Computed values

FrNbS4Tl2 (I-42m, #121), +1.6% uniaxial deformation along [110]; GGA-PBEsol; mean atomic volume: 30.8 Å^3/atom